Calculated properties

We ran DFT (r2SCAN) on LaY3Co2 [C2/m] and found that its La 5d PDOS at EF (states/eV/La atom) is 0.64, its La 4f PDOS at EF (states/eV/La atom) is 0.067, its Y 4d PDOS at EF (states/eV/Y atom) is 0.72 and its Co 3d PDOS at EF (states/eV/Co atom) is 0.48. We ran DFT (r2SCAN) on orthorhombic AuPd3Y4 [Pmm2] and found that its Y 4d PDOS at EF (states/eV/Y atom) is 0.81, its Pd 4d PDOS at EF (states/eV/Pd atom) is 0.096 and its Au 5d PDOS at EF (states/eV/Au atom) is 0.052. We ran DFT (r2SCAN) on monoclinic AuCu2Pt8 [C2/m] and found that its Pt 5d PDOS at EF (states/eV/Pt atom) is 1.13, its Cu 3d PDOS at EF (states/eV/Cu atom) is 0.37 and its Au 5d PDOS at EF (states/eV/Au atom) is 0.34. We ran DFT (r2SCAN) on hexagonal AgScGe [P-62m] and found that its Sc 3d PDOS at EF (states/eV/Sc atom) is 0.33, its Ag 4d PDOS at EF (states/eV/Ag atom) is 0.016, its Ge 4s PDOS at EF (states/eV/Ge atom) is 0.002 and its Ge 4p PDOS at EF (states/eV/Ge atom) is 0.066. We ran DFT (r2SCAN) on rhombohedral ZnCuNi2Sc4 [R-3m] and found that its Sc 3d PDOS at EF (states/eV/Sc atom) is 0.64, its Ni 3d PDOS at EF (states/eV/Ni atom) is 0.43, its Cu 3d PDOS at EF (states/eV/Cu atom) is 0.11 and its Zn 3d PDOS at EF (states/eV/Zn atom) is 0.015. We ran DFT (r2SCAN) on rhombohedral MoTa7 [R-3m] and found that its Ta 5d PDOS at EF (states/eV/Ta atom) is 0.92 and its Mo 4d PDOS at EF (states/eV/Mo atom) is 0.68. When cubic Ga3Tb [Pm-3m] is calculated with DFT (r2SCAN), the Tb 5d PDOS at EF (states/eV/Tb atom) is 0.45, the Ga 4s PDOS at EF (states/eV/Ga atom) is 0.12 and the Ga 4p PDOS at EF (states/eV/Ga atom) is 0.27. When orthorhombic ordered Sr0.5Ca0.5Mg3 [Amm2] is calculated with DFT (r2SCAN), the Sr 4d PDOS at EF (states/eV/Sr atom) is 1.28 and the Ca 3d PDOS at EF (states/eV/Ca atom) is 0.82. When hexagonal Zn2YBaGe2 [P6_3/mmc] is calculated with DFT (r2SCAN), the Ba 5d PDOS at EF (states/eV/Ba atom) is 0.75, the Y 4d PDOS at EF (states/eV/Y atom) is 0.79, the Zn 3d PDOS at EF (states/eV/Zn atom) is 0.009, the Ge 4s PDOS at EF (states/eV/Ge atom) is 0.007 and the Ge 4p PDOS at EF (states/eV/Ge atom) is 0.14. When monoclinic Ga8Rh3La3 [C2/m] is calculated with DFT (r2SCAN), the La 5d PDOS at EF (states/eV/La atom) is 0.39, the La 4f PDOS at EF (states/eV/La atom) is 0.069, the Rh 4d PDOS at EF (states/eV/Rh atom) is 0.33, the Ga 4s PDOS at EF (states/eV/Ga atom) is 0.032 and the Ga 4p PDOS at EF (states/eV/Ga atom) is 0.22. When hexagonal PtRhHf [P6_3/mmc] is calculated with DFT (r2SCAN), the Hf 5d PDOS at EF (states/eV/Hf atom) is 0.64, the Rh 4d PDOS at EF (states/eV/Rh atom) is 0.41 and the Pt 5d PDOS at EF (states/eV/Pt atom) is 0.21. When trigonal Al2V4CN [P-3m1] is calculated with DFT (r2SCAN), the V 3d PDOS at EF (states/eV/V atom) is 1.02, the Al 3p PDOS at EF (states/eV/Al atom) is 0.080, the C 2p PDOS at EF (states/eV/C atom) is 0.043 and the N 2p PDOS at EF (states/eV/N atom) is 0.060. When trigonal Al4Ca3Si6 [P-3m1] is calculated with DFT (r2SCAN), the Ca 3d PDOS at EF (states/eV/Ca atom) is 0.13, the Al 3p PDOS at EF (states/eV/Al atom) is 0.017 and the Si 3p PDOS at EF (states/eV/Si atom) is 0.13. We ran DFT (r2SCAN) on orthorhombic Cu5Pd5Ca2 [Pmmm] and found that its Ca 3d PDOS at EF (states/eV/Ca atom) is 0.17, its Pd 4d PDOS at EF (states/eV/Pd atom) is 0.22 and its Cu 3d PDOS at EF (states/eV/Cu atom) is 0.091. When monoclinic Pt2ZrY [P2_1/m] is calculated with DFT (r2SCAN), the Y 4d PDOS at EF (states/eV/Y atom) is 0.80, the Zr 4d PDOS at EF (states/eV/Zr atom) is 1.08 and the Pt 5d PDOS at EF (states/eV/Pt atom) is 0.14. When orthorhombic Zn9Cu2Hf3 [Immm] is calculated with DFT (r2SCAN), the Hf 5d PDOS at EF (states/eV/Hf atom) is 1.04, the Cu 3d PDOS at EF (states/eV/Cu atom) is 0.082 and the Zn 3d PDOS at EF (states/eV/Zn atom) is 0.014.